Simulation summary

Within PBE+D3(BJ), Cl substituting for S (Cl_{S}) (6-fold site) in Sb2S3 (space group #166) (-0.5% biaxial strain in the (0001) plane, 1/21 doping) is found to have a unit-cell parameter a of 3.859 angstrom, a c lattice constant of 27.67 angstrom, a mean dopant–neighbour distance over the 6 closest atoms of 2.997 angstrom and a change in average atomic volume of 1.206 %.